DFT results

Q: What does DFT (r2SCAN) give for Cu3La2AlO6 (C2/m)?
A: The ΔH_f is -2.4 eV/atom.